Computed values

CsPrS2 (cesium praseodymium sulfide) (R-3m); DD-RSH-CAM (remark: 4f levels left out); calculated band-gap energy: 3.72 eV
InAlO3 (indium aluminum oxide) (R3c); HSE06; calculated band-gap energy: 4.12 eV
mercury polonide (HgPo) (Pnnm); r2SCAN+rVV10; calculated band-gap energy: 0.00 eV
Li2Ti3Pd2AuIn3 (I4mm); HSEsol; calculated band-gap energy: 0.00 eV